At the PBE+D3(BJ) level, ZnNSe3 (space group C2/m, monoclinic) (pressure: 1.5 GPa) shows a cell parameter a of 5.868 angstrom, a lattice parameter b of 10.13 angstrom, a unit-cell edge length c of 6.670 angstrom, a D_calc of 5.598 g cm⁻³, an average nearest-neighbor distance of 2.021 angstrom and a d_min(Zn–first shell) of 2.602 angstrom. According to DFT (PBEsol), AlIn6As7 (space group I-4m2, tetragonal) (-1.5% axial strain in the [110] direction) has a cell parameter a of 4.246 angstrom, a unit-cell edge length c of 42.31 angstrom, a D_calc of 5.402 g cm⁻³, an average nearest-neighbor distance of 2.596 angstrom, a d_min(As–first shell) of 2.494 angstrom and a largest As–ligand distance in the first coordination shell of 2.632 angstrom. According to DFT (PBEsol), a freestanding sheet of SnZnBr6 has a cell parameter a of 6.570 angstrom, an average nearest-neighbor distance of 2.603 angstrom, an out-of-plane distance between the outermost atoms of 3.022 angstrom, a d_min(Sn–first shell) of 2.624 angstrom and a largest Sn–ligand distance in the first coordination shell of 2.624 angstrom. At the DFT (r2SCAN) level, TiSiO4 (space group P2) shows a cell parameter a of 5.753 angstrom, a lattice parameter b of 5.255 angstrom, a unit-cell edge length c of 9.174 angstrom, a D_calc of 2.514 g cm⁻³, an average nearest-neighbor distance of 1.672 angstrom and an interaxial angle β in the conventional cell of 90.25 degrees. According to DFT (r2SCAN), PdPbS2 (space group Imma, orthorhombic) (pressure: 8 GPa) has a cell parameter a of 6.505 angstrom, a lattice parameter b of 11.83 angstrom, a unit-cell edge length c of 4.041 angstrom, a D_calc of 8.066 g cm⁻³, an average nearest-neighbor distance of 2.437 angstrom and a d_min(Pd–first shell) of 2.311 angstrom. According to rVV10, Zr2NbScF6 (space group Amm2, orthorhombic) (pressure: 1.5 GPa) has a cell parameter a of 5.884 angstrom, a lattice parameter b of 3.225 angstrom, a unit-cell edge length c of 14.85 angstrom, a D_calc of 5.117 g cm⁻³ and an average nearest-neighbor distance of 2.230 angstrom. According to r²SCAN+D3(BJ), BiSbSeTe2 (space group Cm, monoclinic) (ε_biax = +3% in the (001) plane) has a cell parameter a of 21.12 angstrom, a lattice parameter b of 4.382 angstrom, a unit-cell edge length c of 7.243 angstrom, a D_calc of 6.675 g cm⁻³, an average nearest-neighbor distance of 2.973 angstrom and a d_min(Te–first shell) of 2.958 angstrom. At the DFT (r2SCAN) level, Li2GeMoO6 (space group R-3, rhombohedral) (pressure: 8 GPa) shows a cell parameter a of 4.924 angstrom, a unit-cell edge length c of 12.95 angstrom, a D_calc of 5.102 g cm⁻³, an average nearest-neighbor distance of 1.879 angstrom, a d_min(Mo–first shell) of 1.899 angstrom and a largest Mo–ligand distance in the first coordination shell of 1.899 angstrom.